We ran optB88-vdW on Mo3In (P4/mmm) and found that its compression modulus is 164 GPa.

We ran BEEF-vdW on Ir2Cd3 (P-3m1) and found that its volume per atom is 20.4 A^3/atom.

When Li3As (Fm-3m) is calculated with hybrid DFT (HSE06), the computed electronic band gap is 1.82 eV.

We ran DFT (LDA) on LaCuGa2Al (I-4m2) (on the lattice of LaAgGa2Al) and found that its DOS near E_F (about ±0.2 eV) is 0.265 states/eV per atom.

When In5N2P2As (Imm2) is calculated with DFT (r2SCAN), the volume per atom is 21.5 A^3/atom.

We ran DFT-PBEsol on nickel germanide (P6/mmm) and found that its DOS near E_F (about ±0.2 eV) is 0.635 states/eV per atom, its direction-averaged ω_p is 4.972 eV, its intraband plasma frequency ω_p (E ∥ ab) is 3.945 eV, its c-axis unscreened plasma energy is 6.561 eV, its ρ_0λ averaged over transport directions is 10.28 10⁻¹⁶ Ω m² and its ρλ figure of merit for basal-plane transport is 13.91 10⁻¹⁶ Ω m².

When Cs3F2Br (P-3m1) is calculated with SevenNet-0+D3(BJ) (machine-learned potential), the compression modulus is 18 GPa.

We ran PET-OMAD-S+D3(BJ) (machine-learned potential) on Ga2TeSe (P-6m2) (-2.4% uniaxial strain along [11-20]) and found that its energy difference ΔE with respect to the unstrained lattice is 3.582 meV/atom and its σ (uniaxial, tension positive) is -1.930 GPa.

We ran DFT (LDA) on scandium(III) selenide (Immm) (remark: without LO-TO splitting) and found that its ω_max(Γ) is 284 cm^-1.

When SbSeCl (P21/m) is calculated with DFT (LDA), the computed smallest valence-to-conduction band gap at the same k-point is 0.989 eV.

When calcium trisulfide (P-421m) is calculated with DFT (r2SCAN), the ε(0) is 20.2.

When Sc4Au3In (R-3m) is calculated with PET-OMat-S (machine-learned potential) (remark: without LO-TO splitting), the ω_max(Γ) is 208 cm^-1.

When Sn4AsSbBr2 (P2/m) is calculated with PET-OMat-S (machine-learned potential), the G_Hill is 15.93 GPa, the Hill Young's modulus E_H is 41.49 GPa, the Voigt-Reuss-Hill Poisson ratio ν_VRH is 0.302, the v_L (polycrystal) is 3.173 km s⁻¹, the transverse wave speed c_T in a polycrystalline solid is 1.689 km s⁻¹ and the Debye temperature from elastic wave velocities is 179.1 K.

We ran DFT (LDA) on Ru4AlGe3 (Im-3m) and found that its computed electronic band gap is 0.00 eV.

When Pb3ZnSnTe5 (R3m) is calculated with DFT-PBEsol, the E_form is -0.29 eV/atom.

We ran DFT-PBEsol on Zr3GeO8 (Pmmm) and found that its orientationally averaged electronic relative permittivity ε_r,∞ is 5.190 and its long-wavelength index of refraction (isotropic average) is 2.278.

We ran SG4 on CaPdO3 (P6322) and found that its ε(0) is 10.8.

We ran MACE-MPA-0 (machine-learned potential) on HfZr3W4N4 (I4mm) and found that its E_form is -1.07 eV/atom.

When RhIn2 (Fm-3m) is calculated with PET-OMAD-S (machine-learned potential), the volume per atom is 20.8 A^3/atom.

We ran PET-OMAD-S (machine-learned potential) on Ca4AsTe2Cl (I4/mmm) (remark: without LO-TO splitting) and found that its ω_max(Γ) is 214 cm^-1.

When CdZn2Se3 (Imm2) (at 2 GPa) is calculated with DFT-PBEsol, the volume per atom is 23.4 A^3/atom.

We ran r2SCANh on manganese sulfide (Cmc21) and found that its computed electronic band gap is 3.58 eV.

We ran DFT (r2SCAN) on Te3SeO12 (P2) and found that its volume per atom is 12.3 A^3/atom.

When La6IrO12 (R-3) is calculated with mBEEF, the maximum spin magnetic moment on a single atom is 1.573 μB.